Calculated properties

HgMg2Te3 (P3m1, #156) was studied in DFT (PBEsol), where its incompressibility equals 38 GPa. Within rigid-ion Morse (force field), ordered Mg0.5Zn0.5O (I-42d, #122) is found to have an incompressibility of 136 GPa. Within MACE-MPA-0 (machine-learned potential), Ba2NbSnO6 (I4/m, #87) is found to have an incompressibility of 85 GPa. Within DFT (PBEsol), Al3SbAs2 (P3m1, #156) is found to have an incompressibility of 64 GPa. Pt2CoNiSi8 (R3m, #160) was studied in SevenNet-l3i5 (machine-learned potential), where its incompressibility equals 156 GPa. Within DFT (PBEsol), L12 AuAg3 is found to have an incompressibility of 133 GPa. When Se (P3121) is measured, the bulk modulus is 9 GPa. Within DFT (PBEsol), Se (P3121) is found to have an incompressibility of 29 GPa. Within MACE-MPA-0 (machine-learned potential), CrVP2 (Imm2, #44) is found to have an incompressibility of 164 GPa. ordered Mg0.6Zn0.4Se (Immm, #71) was studied in MACE-MPA-0 (machine-learned potential), where its incompressibility equals 65 GPa. K2NiF4-type distrontium titanate (at 4 gigapascals) was studied in PET-OMat-S (machine-learned potential), where its incompressibility equals 145 GPa. Ga3As2Sb (I-4m2, #119) was studied in DFT (r2SCAN), where its incompressibility equals 65 GPa. Within DFT (PBE), La2YAl3O9 (P-3m1, #164) is found to have an incompressibility of 194 GPa. MgZn5Te6 (R3) was studied in SevenNet-0 (machine-learned potential), where its incompressibility equals 41 GPa. ScAl2 (Fd-3m, #227) (same cell size and shape as ScCo2) was studied in DFT (PBEsol), where its incompressibility equals 276 GPa. ordered Si0.5Ge0.5 (P-6m2, #187) was studied in DFT (r2SCAN), where its incompressibility equals 85 GPa. Within PET-OMat-S (machine-learned potential), HfSiC2 (P3m1, #156) is found to have an incompressibility of 161 GPa. Ga5N4As (I-4m2, #119) was studied in GFN1-xTB (tight binding), where its incompressibility equals 85 GPa. ordered Mg0.75Zn0.25O (Cmmm, #65) was studied in PET-OMAD-S (machine-learned potential), where its incompressibility equals 171 GPa. Within PET-OMat-S (machine-learned potential), RhAuPb4 (I422, #97) is found to have an incompressibility of 61 GPa. When Cu2O (Pn-3m) is measured, the bulk modulus is 111.96 GPa (298 K, adiabatic). Within DFT (PBEsol), red copper oxide (Pn-3m, #224) (remark: doubtful) is found to have an incompressibility of 130 GPa. Sc2InGaO6 (P-6m2, #187) was studied in SevenNet-0+D3(BJ) (machine-learned potential), where its incompressibility equals 167 GPa. ZrNb2TaN4 (Cm, #8) was studied in MACE-MPA-0 (machine-learned potential), where its incompressibility equals 336 GPa. SbTaF8 (Cmmm, #65) was studied in PET-MAD-S 1.6+D3(BJ) (machine-learned potential), where its incompressibility equals 33 GPa. Within PET-OMat-S (machine-learned potential), Mo6TlTe8 (R-3, #148) is found to have an incompressibility of 39 GPa.